Calculated properties

Ta3WN4 (P-6m2) by WC => DOS within ~0.4 eV of EF 0.257 states/eV per atom
WMoSi4 (Cmme) by GGA-PBEsol => DOS within ~0.4 eV of EF 0.125 states/eV per atom
Nb2Se3Te (P3m1), under +1% of biaxial strain in the (0001) plane by PBE+D3(BJ) (remark: doubtful) => DOS within ~0.4 eV of EF 0.737 states/eV per atom
HfZrTa2Se8 (P2/m), point defect As_Se (next to 2 Hf and 1 Ta), doped with 12.5% arsenic by LDA+SOC => DOS within ~0.4 eV of EF 0.372 states/eV per atom
Ta5Sb2As2 (C2/m) by GGA-PBEsol => DOS within ~0.4 eV of EF 0.370 states/eV per atom, enthalpy of mixing ΔH_mix from the I4/m end members Ta5As4 and Ta5Sb4 -20.01 meV per atom
CuS, atomically thin sheet by GGA-PBEsol (remark: doubtful: the average over energy may be far from the value at the Fermi level itself, and can even change the other way) => DOS within ~0.4 eV of EF 0.395 states/eV per atom
Zr2S3Te (P3m1) by r²SCAN+D3(BJ)-ATM+SOC => DOS within ~0.4 eV of EF 0.422 states/eV per atom
Hf3CN2 (C2/m), point defect B_C, 1 of 5 replaced by GGA-PBEsol => DOS within ~0.4 eV of EF 0.237 states/eV per atom
Ni2AuInBi (P3m1), neutral point defect V_Ni (next to 3 Au, 2 Bi, 3 In and 3 Ni), 30-atom host supercell by GGA-PBEsol => DOS within ~0.4 eV of EF 0.457 states/eV per atom
HfTa2NbC4 (P2/m), neutral point defect V_C (next to 1 Hf, 2 Nb and 3 Ta), 32-atom host supercell by GGA-PBEsol => DOS within ~0.4 eV of EF 0.285 states/eV per atom
Hf4Ti3IrSi8 (Pm) by AM05 => DOS within ~0.4 eV of EF 0.458 states/eV per atom
Mo6InAs (Pm-3), neutral point defect O_i, 32-atom host supercell by r²SCAN => DOS within ~0.4 eV of EF 0.539 states/eV per atom
GeSi9C2 (P3m1), point defect As_Si (site 2 of 9), doped with 11.1% arsenic by GGA-PBE => DOS within ~0.4 eV of EF 0.217 states/eV per atom
RuCuAl4 (I422) by GGA-PBEsol => DOS within ~0.4 eV of EF 0.488 states/eV per atom
SrCa3Mg8 (P3m1), point defect Y_Ca (next to 1 Ca, 12 Mg and 3 Sr), 1 of 9 replaced by WC => DOS within ~0.4 eV of EF 0.728 states/eV per atom
HfSiTe, I substituting for Te in a sheet, under +0.5% of biaxial strain in its plane, 1 in 8 by r²SCAN+rVV10 (remark: doubtful) => DOS within ~0.4 eV of EF 0.260 states/eV per atom